| Compound | Case | Theory | Remark | (+2/+1) charge transition level above the VBM of 4H-SiC [eV] |
|---|---|---|---|---|
| O vacancy near the nitrided SiO₂/4H-SiC interface (polar faces) | d = 5.5 Å into a-SiO₂ from interface #1, 4H-SiC(0001) (Si face)/SiO₂ (nitrided), site CN = 2 (Si) | TASK | one site in one model; a metastable level in HSE06; not converged with the cell's size; the same calculation in HSE06 missed its lab check | 0.58 |